Formula & Symmetry & Case & Theory & Remark & Result \\
\hline
orthorhombic LuCu$_{2}$ & Imma, orthorhombic & single-crystalline, specularity parameter p = 0, average over crystal orientations & RPBE + a Boltzmann size-effect model & not checked against measurements; its bulk resistivity comes from a calculation that missed its lab check & 295 K resistivity of a 5 nm-thick film 32.6 μΩ·cm; 295 K resistivity of a 10 nm-thick film 25.3 μΩ·cm; 295 K resistivity of a 20 nm-thick film 21.6 μΩ·cm; 295 K resistivity of a 50 nm-thick film 19.4 μΩ·cm \\
orthorhombic Pd$_{3}$Be & Cmcm, orthorhombic & (011) surface orientation, [100] transport direction, no grain boundaries, purely diffuse surface scattering & r2SCAN + a Boltzmann size-effect model & not checked against measurements; its bulk resistivity comes from a calculation that missed its lab check & 295 K resistivity of a 5 nm-thick film 7.03 μΩ·cm; 295 K resistivity of a 10 nm-thick film 5.58 μΩ·cm; 295 K resistivity of a 20 nm-thick film 4.74 μΩ·cm \\
hexagonal TiRuP & P$\bar{6}$2m, hexagonal & single-crystalline, (10$\bar{1}$1) top surface, in-plane current with I ⟂ [$\bar{1}$2$\bar{1}$0], specularity parameter p = 0 at all surfaces & RPBE + a Boltzmann size-effect model & not checked against measurements; its bulk resistivity comes from a calculation that missed its lab check; the phonons aren't converged; the lattice has imaginary phonons at 295 K in one or more functionals; the mean free path is too short for Boltzmann transport to be reliable & 295 K resistivity of a 5 nm-thick film 639 μΩ·cm; 295 K resistivity of a 10 nm-thick film 624 μΩ·cm; 295 K resistivity of a 20 nm-thick film 617 μΩ·cm \\
MoCo2B4 & Immm & (010) top surface, current along [100], single crystal with fully diffuse surfaces & r2SCAN + a Boltzmann size-effect model & not checked against measurements; its bulk resistivity comes from a calculation that missed its lab check & 295 K resistivity of a 5 nm-thick film 25.7 μΩ·cm; 295 K resistivity of a 10 nm-thick film 18.3 μΩ·cm; 295 K resistivity of a 20 nm-thick film 14.3 μΩ·cm \\
monoclinic cobalt monogermanide & - & single-crystalline, (111) top surface, in-plane current with I ⟂ [1$\bar{1}$0], specularity parameter p = 0 at all surfaces & r2SCAN + a Boltzmann size-effect model & not checked against measurements; its bulk resistivity comes from a calculation that missed its lab check & 295 K resistivity of a 5 nm-thick film 49.5 μΩ·cm; 295 K resistivity of a 10 nm-thick film 37.9 μΩ·cm; 295 K resistivity of a 20 nm-thick film 31.8 μΩ·cm \\
C14 YOs2 & P63/mmc & (10-10) top surface, current in that plane and perpendicular to [-12-10], single crystal with fully diffuse surfaces & PBEsol + a Boltzmann size-effect model & not checked against measurements; its bulk resistivity comes from a calculation that missed its lab check; the phonons aren't converged; the lattice has imaginary phonons at 295 K in one or more functionals; the mean free path is too short for Boltzmann transport to be reliable & 295 K resistivity of a 5 nm-thick film 51.7 μΩ·cm; 295 K resistivity of a 10 nm-thick film 49.7 μΩ·cm; 295 K resistivity of a 20 nm-thick film 48.7 μΩ·cm \\